Simulation summary

Calculations on orthorhombic CCr3NV (Imm2) with DFT (PBEsol) yield a bulk modulus of 226 GPa.

Calculations on monoclinic ordered GeS0.5Se1.5 (Cm) with SevenNet-l3i5+D3(BJ) (machine-learned potential) (remark: doubtful: it relaxed to a cell whose proportions differ from the given one's by over 8%) yield a bulk modulus of 15 GPa.